According to r²SCAN, a fluorine-on-carbon substitution adjacent to an aluminum-on-silicon substitution in 4H-silicon carbide (4H, q = 0, sites: C (4 Si at 1.89 Å) and Si (4 C at 1.89–1.90 Å)) has a ⟨q_Bader⟩ over 2 C atoms at 3.2 Å from the defect centre of -2.67 e, a ⟨q_Bader⟩ over 2 Si atoms at 3.6 Å from the defect centre of 2.73 e, a Si Bader charge (one atom, 3.8 Å from the defect center) of 2.74 e, a C Bader charge (one atom, 3.9 Å from the defect center) of -2.73 e and a Si Bader charge (one atom, 5.4 Å from the defect center) of 2.71 e.

At the G₀W₀@r2SCAN + r2SCAN relaxation energies level, a cerium-on-zirconium substitution in ordered Hf0.5Zr0.5O2 (Cmmm) (remark: less sure for a partly filled d or f shell; the host's gap may be too narrow; not converged with the cell's size; not checked against measurements) shows a trap level E_t − E_v (0/-1) of 3.49 eV.

According to LDA on r2SCAN+rVV10 geometries, a free-standing (101) film of 8 cation layers cut from polar orthorhombic (Pca21) ZrO2 (polar axis c, in-plane lattice relaxed, with areas as cut, with 1 × (OH⁻ added on the positive face and H⁺ added on the negative face) per 37 Å² cell) (remark: not checked against measurements; rough, as the bare film leaves this phase) has a formation energy per pair of surface charges from the clean film and H2O (negative when energetically favoured) of -2.575 eV.

According to r²SCAN, a freestanding 2.94-nm-thick (110)-oriented thin film of tetragonal molybdenum disilicide (I4/mmm) (13-atomic-layer slab, ordered F adsorption on the top side at a coverage of 5.6 × 10¹⁴ atoms/cm², conduction along [1-1-1] at 300 K) (remark: not checked against measurements) has a width-normalized ballistic conductance at ΔE_F = -0.2 eV of 8.58 G₀/nm, a width-normalized ballistic conductance at ΔE_F = -0.1 eV of 7.12 G₀/nm, a width-normalized ballistic conductance at ΔE_F = +0.1 eV of 7.81 G₀/nm and a width-normalized ballistic conductance at ΔE_F = +0.2 eV of 7.31 G₀/nm.

According to PBEsol, the band of the Si-O stretch of OH bonded to Si (mixed with the bend of OH bonded to Si; antisymmetric Si-O stretch of OH bonded to Si; 5 modes per cell) at the reacting site before the step Si-O-H* + HfCl4 → Si-O-HfCl3* + HCl (earlier: SiCl4 binds at O-H and loses Cl as HCl, then H2O replaces the grafted group's Cl with OH, releasing HCl (three times)) on α-cristobalite SiO2(101) slab bearing 4.9 single silanols (≡Si-OH) per square nanometer of surface (1.6 nm² per periodic cell) (remark: such values missed their lab check in r2SCAN+rVV10) has a harmonic freq. (intensity-weighted avg.) of 899 cm^-1.

According to PBEsol on HSE06 geometries, Al on Hf's site next to interstitial H in HfO2 (Pca21) (charge -1, spin 1/2, about C1 symmetry, nucleus: Hf with 7 O at 2.05 to 2.23 Å, 3.44 Å from the atom with the most spin) (remark: this charge is never the stable one; the electron may be partly the host's own) has a spin density integrated over the atom's Voronoi cell of 0.026 electrons.

At the RPBE on r2SCAN geometries level, beryllium on a lattice site in cubic aluminum (Fm-3m) (remark: not checked against measurements) shows a solution energy of Be relative to bulk Be of 0.64 eV.

According to r²SCAN, interstitial Au in MgZnO2 (Pmc21) (an ordered alloy) has a nearest-neighbor Au-O distance (charge state +2) of 1.98 Å and a nearest-neighbor Au-O distance (charge state +1) of 1.98 Å.